We ran HSE on Ca₃In₂N₄ (space group Pnnm, orthorhombic) and found that its calculated minimum direct energy gap is 1.66 eV and its crystal density is 4.88 g/cm³.
When Nb₂B₂C (space group R3̄m, rhombohedral) is calculated with GGA-PBEsol, the logarithmically averaged phonon energy ħω_log is 30.6 meV, the clean-limit London penetration depth is 42 nm, the superconducting coherence length in the clean limit is 47 nm, the spread of SC gap Δ(k) over the FS is 35 % and the λ⟨ω²⟩ is 1362 meV².
We ran r²SCAN on Pa₃Ru₆Ga₅ (space group Immm, orthorhombic) and found that its V/N is 17 Å³ per atom.
When NaH2S(SeH) (space group P21) is calculated with rev-vdW-DF2, the V/N is 18 Å³ per atom.